Within GGA-PBEsol, B grain boundary diffusion along the Σ9 (221)[1$\bar{1}$0] symmetric tilt boundary in fcc Rh (remark: the same calculation in r2SCAN missed its lab check) is found to have a segregation energy from the energetically most favorable site in bulk rhodium (negative if exothermic) of -1.26 eV.